crystal  case  theory  remark  a_iso(¹⁷O) [MHz]  oxygen-17 anisotropic hyperfine constant b, defined by A∥ = a + 2b [MHz]  quadrupolar coupling constant χ of oxygen-17 [MHz]  η_EFG  net spin within the atom's Voronoi cell [electrons]  site-projected net spin of s character (PAW sphere) [electrons]
alpha-quartz SiO₂  As atom occupying a Si lattice site neighboring a B atom occupying a Si lattice site, charge -1, spin 1/2, about C1 symmetry, nucleus: O with 1 Si at 1.60 Å and 1 As at 1.89 Å, 1.89 Å from the atom with the most spin  HSE06  this charge is never the stable one  -154  -36.5  -5.81  0.65  0.218  0.018